According to r2SCAN, Zr5Bi (space group P21/m) (no spin) has a formation energy of -0.16 eV/atom.

At the r2SCAN level, LiNiSn (space group P63/mmc) shows a formation energy of -0.29 eV/atom.